Simulation summary

According to HSE06 on r²SCAN+rVV10 geometries, the (100) 180° domain wall in orthorhombic Pca21 ZrO2 (with the tetragonal pattern kept and the polar layers shifted by half a cell, strained across the polar axis by 0% along a and -3% along b) (remark: not checked against measurements) has a σDW of 409.6 mJ/m² and a barrier to translate the whole wall by one step with each O remaining in its original cation tetrahedron of 2.8 mJ/m².